Crystal; Space group; Method; Result
SnNbRh2; #139; r²SCAN; "shortest Rh–Nb bond length 2.80 angstrom; shortest Rh–Sn bond length 2.80 angstrom"
Al4Ga2Sr3; #12; r²SCAN; "shortest Ga–Al bond length 2.63 angstrom; shortest Sr–Al bond length 3.22 angstrom"
AuRb3Si4; #59; r²SCAN; "nearest-neighbour spacing d(Si–Si) 2.39 angstrom; shortest Au–Si bond length 2.52 angstrom; shortest Rb–Au bond length 3.45 angstrom"
Tutton salt Tl2Mn(SO4)2·6H2O; -; r2SCAN+U+rVV10; "shortest H–O bond length 0.98 angstrom; shortest S–O bond length 1.48 angstrom; shortest Mn–O bond length 2.15 angstrom; shortest Tl–O bond length 2.76 angstrom"
NiAgCs2Cl6; #139; r2SCAN+U+rVV10; "shortest Ni–Cl bond length 2.31 angstrom; shortest Ag–Cl bond length 2.50 angstrom; shortest Cs–Cl bond length 3.52 angstrom"
Li3Y3VS8; R-3m; r²SCAN; "shortest V–S bond length 2.45 angstrom; shortest Li–S bond length 2.67 angstrom; shortest Y–S bond length 2.70 angstrom"
C26H22N6S8; #2; r2SCAN+rVV10; "shortest C–H bond length 1.09 angstrom; shortest C–N bond length 1.16 angstrom; nearest-neighbour spacing d(C–C) 1.35 angstrom; shortest C–S bond length 1.67 angstrom"
Au2Na2P2S6; #5; r²SCAN; "shortest P–S bond length 1.99 angstrom; shortest Au–S bond length 2.31 angstrom; shortest Na–S bond length 2.94 angstrom"